We ran r2SCAN on HSE06 geometries on Au_Si–N_Si in diamond cubic silicon (Fd3̄m) (charge 0, spin 1, about C3v symmetry, nucleus: Si with 3 Si at 2.34 Å and 1 Au at 2.41 Å, 2.41 Å from the atom with the most spin, mean of 3 alike) (remark: the ground state is unsure; the isotropic part lacks core polarization) and found that its isotropic hyperfine interaction with the ²⁹Si nucleus is -51.2 MHz and its silicon-29 dipolar hyperfine coupling constant (A∥ − A_iso)/2 is -14.5 MHz.

We ran PBEsol on HSE06 geometries on Ge_Si–O_N in β-silicon nitride (P6₃/m) (charge 0, spin 1/2, on the N site with 3 Si at a mean 1.73 Å, about Cs symmetry, nucleus: Si with 4 N at 1.71 to 1.74 Å, 2.9 Å from the atom with the most spin, mean of 2 alike) (remark: this charge is never the stable one; the isotropic part lacks core polarization) and found that its isotropic hyperfine interaction with the ²⁹Si nucleus is 4.17 MHz and its silicon-29 dipolar hyperfine coupling constant (A∥ − A_iso)/2 is -0.44 MHz.